Compound & Symmetry & Case & Functional & Result \\
\hline
zinc silicon nitride & R3m, rhombohedral & at p = 9 GPa & PBE+D3(BJ) & lattice constant a 3.012 Å; lattice constant c 15.35 Å; density 5.018 g/cm³; mean distance to the nearest neighbour 1.760 Å; shortest distance from Si to its first shell of neighbours 1.637 Å; longest distance from Si to its first shell of neighbours 1.637 Å \\
NbTiSiGe & Pmmm, orthorhombic & constrained to the ZrTiSiGe lattice & PBE & mean distance to the nearest neighbour 2.717 Å; mean distance from the Nb site to its 12 nearest neighbours 2.919 Å \\
Si2GeSn & P-4m2 & +1.5% biaxial strain in the (001) plane, other dimensions held & LAK & calculated band gap 0.62 eV \\
Ti₂V₆C₅ & R3̄m, rhombohedral & - & PBE & largest spin moment on one atom 0.000 μB \\